Simulation summary

compound & symmetry & case & functional & remark & calculated band gap [eV] & observed \\
\hline
lithium metathioborate & R3m, #160 & at 2 GPa & GGA-PBE & - & 0.95 & - \\
Sr2Ag5Zn5 & P6mm, #183 & +1.5% biaxial strain in the (0001) plane & PW91 & - & 0.00 & - \\
Al4P3As & Amm2, #38 & -3.6% biaxial strain in the (001) plane & GGA-PBE & - & 0.92 & - \\
Al2PAs & R3m & -3.6% biaxial strain in the (11-20) plane & PBE0@PBE & - & 2.08 & - \\
SnSiO4 & Cmmm, #65 & +1.6% biaxial strain in the (100) plane, other dimensions held & GW (G0W0 from PBE) & - & 3.19 & - \\
PbZnS2 & P3m1, #156 & on the lattice of PbZnSe2 & HSE06@PBE & - & 1.57 & - \\
o-hafnium(IV) oxide & Pca21, #29 & +2% biaxial strain in the (001) plane & HSE06@PBE & - & 6.29 & unstrained HfO2 (phase not stated): band gap = 5.68 eV \\
NbTlAlAs2 & P-4m2, #115 & - & GGA-PBEsol & - & 0.00 & - \\
Hf2SnSiO8 & I-4m2, #119 & - & PBE0@PBE & - & 6.09 & - \\
ZrTiN2Cl2 & Pmm2, #25 & - & r2SCAN+rVV10 & - & 1.34 & - \\
Fe3Co3Mn2 & Pmmm, #47 & on the lattice of Fe3Co3Pt2 & GGA-PBEsol & - & 0.00 & - \\
indium metal & P6/mmm, #191 & - & RPBE & - & 0.00 & In (I4/mmm): band gap = 0 eV (a metal, no gap) \\
Pb3HfTi2O9 & Cmmm, #65 & at 8 GPa & r2SCAN+rVV10 & - & 2.41 & - \\
HfSeTe & - & sheet, +2.4% biaxial strain in its plane & HSE03 & - & 0.59 & - \\
Mn2ZnO4 & I41/a, #88 & - & HSEsol & not the ground state & 2.38 & Mn2ZnO4 (spinel, I41/amd): band gap = 1.7 eV (p-type) \\
wurtzite GaN & P63mc & - & revTPSS & - & 1.70 & band gap = 3.4 eV (2H) \\